Computed values

Formula, Space group, Functional, Energy of formation [eV per atom]
GeO6Si2, C2/c, r2SCAN+rVV10, -2.61
AlBH4, F-43m, r2SCAN+rVV10, 0.25